Calculated properties

1. Sn$_5$CdTe$_3$Se$_3$ [P1, #1]: PET-MAD-S 1.6 (machine-learned potential) ΔH$_f$ -0.38 eV/atom